r²SCAN+U gives MnMgP2O7 [P-1] a shear modulus of 32.0 GPa, a Young's modulus of 78.4 GPa, a Poisson ratio of 0.22, a density of 3.34 g/cm³, a hydrostatic bulk modulus of 19.2 GPa and a universal anisotropy index of 13. r²SCAN gives ordered Ba0.5Ca0.5Sn3 [P-6m2] a shear modulus of 12.5 GPa, a Young's modulus of 33.6 GPa, a Poisson ratio of 0.34, a density of 6.16 g/cm³, a hydrostatic bulk modulus of 35.1 GPa and a universal anisotropy index of 0.37. r²SCAN predicts that Mn2CoSe4 [C2/m] has a shear modulus of 30.5 GPa, a Young's modulus of 80.3 GPa, a Poisson ratio of 0.32, a density of 6.10 g/cm³, a hydrostatic bulk modulus of 73.0 GPa and a universal anisotropy index of 0.14. r²SCAN gives Pt3PdLa2Si4 [P-4m2] a shear modulus of 60.5 GPa, a Young's modulus of 160 GPa, a Poisson ratio of 0.32, a density of 9.82 g/cm³, a hydrostatic bulk modulus of 148 GPa and a universal anisotropy index of 0.58. r²SCAN predicts that LiYPtSn [F-43m] has a shear modulus of 55.1 GPa, a Young's modulus of 140 GPa, a Poisson ratio of 0.27, a density of 9.03 g/cm³, a hydrostatic bulk modulus of 102 GPa and a universal anisotropy index of 0.52. r²SCAN gives Hf3C2S [P6_3/mmc] a shear modulus of 145 GPa, a Young's modulus of 349 GPa, a Poisson ratio of 0.21, a density of 11.6 g/cm³, a hydrostatic bulk modulus of 199 GPa and a universal anisotropy index of 0.02. Measurements on GaAgTe2 (chalcopyrite, I-42d) find a density of 6.05 g/cm³ (X-ray) and a bulk modulus of 35.7 GPa. r²SCAN+rVV10 gives GaAgTe2 [R3m] a shear modulus of 10.8 GPa, a Young's modulus of 30.0 GPa, a Poisson ratio of 0.39, a density of 5.85 g/cm³, a hydrostatic bulk modulus of 46.3 GPa and a universal anisotropy index of 1.5. r²SCAN+rVV10 predicts that TlZrPS5 [P-1] has a shear modulus of 9.8 GPa, a Young's modulus of 25.2 GPa, a Poisson ratio of 0.28, a density of 4.01 g/cm³, a hydrostatic bulk modulus of 17.2 GPa and a universal anisotropy index of 1.9.